Computed values

Hf₄Se₅Te₃ in P3m1 | rev-vdW-DF2 (remark: doubtful: the average over energy may be far from the value at the Fermi level itself, and can even change the other way) | electronic density of states near the Fermi level (within about 0.4 eV): 0.247 states/eV per atom
Pt₃TeS₂Se₃ in P3m1 | r2SCAN (remark: doubtful) | electronic density of states near the Fermi level (within about 0.4 eV): 0.212 states/eV per atom
Sr₂Rh₄GeSb₃ in P4̄m2, neutral Rh on the Sb site (4-fold site), calculated in a cell of 30 atoms | SCAN+rVV10 | electronic density of states near the Fermi level (within about 0.4 eV): 0.619 states/eV per atom
Sc₂Ir₂O₇ in Fd3̄m | r2SCAN | electronic density of states near the Fermi level (within about 0.4 eV): 0.474 states/eV per atom
SrMg₆In₆ in C2/m, neutral In self-interstitial, calculated in a cell of 26 atoms | r2SCAN | electronic density of states near the Fermi level (within about 0.4 eV): 0.333 states/eV per atom
La₂Sn₅ in P2/m, substitutional K impurity at the La site (12-fold site), 1-in-8 replacement | vdW-DF2 | electronic density of states near the Fermi level (within about 0.4 eV): 0.528 states/eV per atom
PdAl2 in Fm-3m, Sc substituting for Al, 1 in 16 | HISS | electronic density of states near the Fermi level (within about 0.4 eV): 0.334 states/eV per atom
Pd₂Au₅Ag₂ in C2/m | PBEsol | electronic density of states near the Fermi level (within about 0.4 eV): 0.326 states/eV per atom
MgPt₆Pd in Fm3̄m, neutral Pd on the Mg site, calculated in a cell of 32 atoms | r2SCAN | electronic density of states near the Fermi level (within about 0.4 eV): 1.087 states/eV per atom
MgY₄AuZn₂ in R3̄m, substitutional Ag impurity at the Mg site, 1-in-4 replacement | r2SCAN+rVV10 | electronic density of states near the Fermi level (within about 0.4 eV): 0.690 states/eV per atom
Mg₄Au₃As in R3̄m, substitutional Zn impurity at the Au site (14-fold site), 1-in-12 replacement | SOGGA | electronic density of states near the Fermi level (within about 0.4 eV): 0.279 states/eV per atom
D022 NbAl₃, substitutional W impurity at the Al site (site 2 of 2), 1-in-27 replacement | PBEsol | electronic density of states near the Fermi level (within about 0.4 eV): 0.325 states/eV per atom
Au5InGe in P4/mmm, Sn substituting for In, 1 in 4 | LDA | electronic density of states near the Fermi level (within about 0.4 eV): 0.325 states/eV per atom
MgTiIrRh in F-43m, neutral Rh-on-Mg antisite, 32-atom cell | PBEsol | electronic density of states near the Fermi level (within about 0.4 eV): 0.430 states/eV per atom
TaCu₂ in P6/mmm, substitutional Nb impurity at the Ta site, 1-in-12 replacement | SG4 | electronic density of states near the Fermi level (within about 0.4 eV): 0.334 states/eV per atom
LiCu₃MnSe₄ in P4̄3m, neutral Cu on the Mn site, calculated in a cell of 36 atoms | r2SCAN | electronic density of states near the Fermi level (within about 0.4 eV): 0.549 states/eV per atom | DOS spin polarization near EF: 36.05 % | total spin moment ms of the cell: 7.887 Bohr magnetons | largest local magnetic moment (spin contribution): 3.512 Bohr magnetons
V₃Si₅Ge in C2 | r2SCAN | electronic density of states near the Fermi level (within about 0.4 eV): 0.445 states/eV per atom | mixing energy relative to VSi₂ and VGe₂ in the P6422 structure: 17.67 meV per atom
NbNi7 in P-6m2, neutral Nb-on-Ni antisite (site 3 of 3), 24-atom cell | r2SCAN+SOC (remark: doubtful: the average over energy may be far from the value at the Fermi level itself, and can even change the other way) | electronic density of states near the Fermi level (within about 0.4 eV): 1.030 states/eV per atom
Cr5Al8 in R3m, Sn substituting for Al (next to 9 Al and 3 Cr), 1 in 16 | r2SCAN (remark: doubtful) | electronic density of states near the Fermi level (within about 0.4 eV): 0.504 states/eV per atom | DOS spin polarization near EF: -26.94 % | total spin moment ms of the cell: 7.265 Bohr magnetons | largest local magnetic moment (spin contribution): 2.141 Bohr magnetons
SrNi₂Ga₂ in Cmme, substitutional Pd impurity at the Ni site (5-fold site), 1-in-12 replacement | r2SCAN+rVV10 | electronic density of states near the Fermi level (within about 0.4 eV): 0.569 states/eV per atom
RbPdCuF₅ in Imma, neutral Pd monovacancy, calculated in a cell of 32 atoms | vdW-DF2 | electronic density of states near the Fermi level (within about 0.4 eV): 0.321 states/eV per atom | DOS spin polarization near EF: -20.08 % | total spin moment ms of the cell: 1.105 Bohr magnetons | largest local magnetic moment (spin contribution): 0.731 Bohr magnetons
HfZrGe2 in Pmc21 | PBEsol | electronic density of states near the Fermi level (within about 0.4 eV): 0.296 states/eV per atom
RuCuO₄ in Pnc2, neutral Cu on the Ru site, calculated in a cell of 24 atoms | r2SCAN+rVV10 | electronic density of states near the Fermi level (within about 0.4 eV): 0.599 states/eV per atom
Mo₃ReS₆Se₂ in Imm2 | r2SCAN+D3(BJ)-ATM | electronic density of states near the Fermi level (within about 0.4 eV): 0.262 states/eV per atom
Ti2SiAsTe2, neutral Si vacancy in a sheet, 24-atom cell | HISS | electronic density of states near the Fermi level (within about 0.4 eV): 0.360 states/eV per atom
Pt₆Al₅In₃Si in R3 | WC | electronic density of states near the Fermi level (within about 0.4 eV): 0.200 states/eV per atom
Sc₆As₂S in C2/m | HSE06 | electronic density of states near the Fermi level (within about 0.4 eV): 0.608 states/eV per atom
Zr₅ZnSb₃ in P6₃/mcm, substitutional Cd impurity at the Zn site, 1-in-4 replacement | v2-sregTM | electronic density of states near the Fermi level (within about 0.4 eV): 0.528 states/eV per atom
PdNiSb₄ in P2₁/c | rVV10 | electronic density of states near the Fermi level (within about 0.4 eV): 0.458 states/eV per atom
Ti₆BSb₂ in P6̄2m, substitutional Hf impurity at the Ti site (14-fold site), 1-in-18 replacement | LDA | electronic density of states near the Fermi level (within about 0.4 eV): 0.704 states/eV per atom
Ni₂Ge in P6̄2m, neutral Ge on the Ni site (13-fold site), calculated in a cell of 27 atoms | optB88-vdW | electronic density of states near the Fermi level (within about 0.4 eV): 0.321 states/eV per atom
Y₃TaPt₁₂ in P4/mmm, neutral Ta on the Y site (site 2 of 2), calculated in a cell of 32 atoms | PBEsol | electronic density of states near the Fermi level (within about 0.4 eV): 0.338 states/eV per atom